First-principles data

formula  space group  system  functional  energy of the N₂ dissociation transition state, optimised and evaluated with a machine-learned interatomic potential [eV]  machine learning force field (MLFF) energy of nondissociative N₂ adsorption at MLFF-relaxed geometries [eV]  MLIP energy of adjacent coadsorbed N₂ fragments (MLIP-relaxed structures) [eV]
SmNi₂Si₂  I4/mmm, tetragonal  (103)-oriented surface  PET-MAD  0.84  -0.59  -1.34
Ca₃Ni₇Be₂  R3̄m, rhombohedral  (0001)-oriented surface  PET-MAD  -0.41  -1.53  -1.07
ScRuGe  P6̄2m, hexagonal  (112̄1)-oriented surface  PET-MAD  0.51  -0.99  -1.00
DyCo₃B₂  P6/mmm, hexagonal  (101̄1)-oriented surface  PET-MAD  -0.53  -1.38  -0.90